{"formula": "amorphous 1:2:1 indium-gallium-zinc oxide", "case": "Ga atom (neighbours O at 1.84, 1.84 and 1.86 Å; H at 1.66 Å; nearest metal In at 3.01 Å; 1.66 Å from the defect) at an O vacancy holding one H (charge +1; as H on metal; the missing O was bonded to 1 In, 1 Ga and 1 Zn; nearest metals Ga at 1.8 Å, In at 2.1 Å, Zn at 2.5 Å, Ga at 2.8 Å and Zn at 3.4 Å)", "xc": "r²SCAN", "remark": "such values missed their lab check; a learned potential made the glass", "⁷¹Ga quadrupole coupling constant (C_Q) [MHz]": 13.3, "EFG asymmetry parameter η": 0.58}
{"formula": "amorphous InGaZnO4", "case": "Ga atom (bonded to 5 O; 2.56 Å from the defect) at interstitial H (charge +1; as a hydroxyl; nearest metals Ga at 2.6 Å, In at 2.6 Å, Zn at 2.6 Å, Zn at 2.9 Å and Ga at 3.2 Å)", "xc": "r²SCAN", "remark": "such values missed their lab check; a learned potential made the glass; includes a lasting rearrangement of the glass", "⁷¹Ga quadrupole coupling constant (C_Q) [MHz]": -15.5, "EFG asymmetry parameter η": 0.81}
{"formula": "amorphous 3:1:2 indium-gallium-zinc oxide", "case": "Ga atom (bonded to 6 O at 1.94 to 2.15 Å), defect-free, quenched sample 2", "xc": "HSE06 on r²SCAN geometries", "remark": "such values missed their lab check; a learned potential made the glass", "⁷¹Ga quadrupole coupling constant (C_Q) [MHz]": 19.1}
{"formula": "amorphous 2:1:2 indium-gallium-zinc oxide", "case": "Ga atom (bonded to 5 O at 1.86 to 2.15 Å), defect-free, quenched sample 2", "xc": "r²SCAN with semicore states", "remark": "such values missed their lab check; a learned potential made the glass", "⁷¹Ga quadrupole coupling constant (C_Q) [MHz]": 7.3}
{"formula": "a-InGaO (In:Ga = 1:5)", "case": "Ga atom (bonded to 4 O at 1.80 to 1.89 Å), defect-free, quenched sample 1", "xc": "LAK on r²SCAN geometries", "remark": "such values missed their lab check; a learned potential made the glass", "⁷¹Ga quadrupole coupling constant (C_Q) [MHz]": 20.4}
{"formula": "am-Ga₂O₃", "case": "Ga atom (bonded to 5 O; 2.33 Å from the defect) at interstitial H (charge -1; as a hydroxyl; nearest metals Ga at 2.3 Å, Ga at 2.5 Å, Ga at 2.6 Å, Ga at 2.9 Å and Ga at 3.2 Å)", "xc": "HSE06 on r²SCAN geometries", "remark": "such values missed their lab check; a learned potential made the glass; metals trap two of the electrons, and in HSE06 such forms are almost never as stable as charge +1; includes a lasting rearrangement of the glass", "⁷¹Ga quadrupole coupling constant (C_Q) [MHz]": 14.3}
{"formula": "amorphous 1:3:2 indium-gallium-zinc oxide", "case": "Ga atom (bonded to 4 O; to 5 O without the defect; 2.34 Å from the defect) at interstitial H (charge -1; as a hydroxyl; nearest metals Ga at 2.3 Å, Zn at 2.6 Å, Ga at 2.7 Å, Zn at 2.9 Å and Zn at 3.3 Å)", "xc": "HSE06 on r²SCAN geometries", "remark": "such values missed their lab check; a learned potential made the glass; metals trap two of the electrons, and in HSE06 such forms are almost never as stable as charge +1", "⁷¹Ga quadrupole coupling constant (C_Q) [MHz]": 29.0}
{"formula": "a-InGaO (In:Ga = 1:2)", "case": "Ga atom (bonded to 4 O at 1.82 to 1.85 Å), defect-free, quenched sample 1", "xc": "r²SCAN with semicore states", "remark": "such values missed their lab check; a learned potential made the glass", "⁷¹Ga quadrupole coupling constant (C_Q) [MHz]": 21.8}